Calculations on Cu5Co4AlO10 [R-3m] (gap: HSE06, wavelength: 248, period: 100, width: 30, height: 150) with an index that was given by hand (remark: with an index that was given by hand) yield a polarization extinction ratio (PER) of the wire grid at 248 nm of 63.1 dB, a 248 nm transmittance as a wire-grid polarizer of 41 %, a n_film(248 nm) of 2.76 and an optical constant k of the film at 248 nm of 1.59.

With r²SCAN, we obtain for the (171) PdVB5P6O26 surface [No. 3] (remark: perhaps lowered by a distortion) a surface energy of 1.21 J/m².

Calculations on Te2Se4 [No. 2] with r2SCAN+rVV10 yield a ΔEf of 0.02 eV atom⁻¹.

With r²SCAN, we obtain for TlLa2VMo2O12 [No. 125] a bulk modulus K of 72 GPa.

Calculations on Tl2CuCdScTe4 [No. 156] with r²SCAN yield a crystal density of 6.71 g/cm³, a decomposition energy (negative if stable) of 36 meV/atom and an atomisation energy per atom of 3.12 eV atom⁻¹.

Calculations on rutile SnO2 [P42/mnm] with r2SCAN, of the electrons alone, at long wavelengths yield a birefringence δ of 0.086 and an optical index n of 2.029. Experimentally, it has a size of the birefringence of 0.1 (cassiterite, single crystal, natural gem) and a refractive index of 2 (rutile, approximate).

With r²SCAN, we obtain for Zr3S4 [No. 221] a total magnetic moment per atom of 0.00 μB per atom.

Calculations on Ag3Sn2Si3P6 [No. 217] with r2SCAN+rVV10 yield a shear modulus of 40 GPa and a Young's modulus of 103 GPa.

With optB86b-vdW, we obtain for Sn4As [No. 166] a crystal density of 6.74 g/cm³, a decomposition energy (negative if stable) of 38 meV/atom and a DOS(EF) of 0.43 per eV per atom.

Calculations on Sc5C2S3 [R-3m] with r²SCAN yield a crystal density of 3.64 g/cm³, a decomposition energy (negative if stable) of 21 meV/atom, an atomisation energy per atom of 6.09 eV atom⁻¹ and a DOS(EF) of 0.19 per eV per atom.

Calculations on rocksalt ZrC [No. 225] with r²SCAN yield a ΔEf of -1.00 eV atom⁻¹. In experiments on it, the formation enthalpy is -47.7 kcal/mol, or -1.03 eV/atom (cubic).

Calculations on CsTlAg2Mn6Te8 [No. 26] (temperature: 300) with r2SCAN+rVV10 yield a four-phonon scattering fraction for heat-carrying modes at room temperature from the Boltzmann transport equation with r2SCAN of 27.6 % and a phonon MFP at 50% of cumulative κL at room temperature from the Boltzmann transport equation with r2SCAN of 7.7 nm.

Calculations on TaRhGe [F-43m] with r2SCAN+rVV10 yield a total magnetic moment per atom of 0.00 μB per atom.

Calculations on SnTa2MoSe3S3 [No. 2] with r²SCAN yield an ε∞ of 13.76, a lowest optical phonon frequency of 32 cm-1, a frequency of the highest optical mode at the Γ point (LO–TO splitting included) of 383 cm-1, a highest principal index of refraction of 3.91 and an average Born effective charge of Mo of -3.13 e.

Calculations on the (001) La3Al2O7 surface [No. 139] with r2SCAN+rVV10 yield a surface energy of 1.13 J/m².

Calculations on Na6Cu3Ti2GeO12 [No. 7] with r2SCAN+U (remark: without LO-TO splitting) yield a top zone-centre optical mode of 810 cm-1.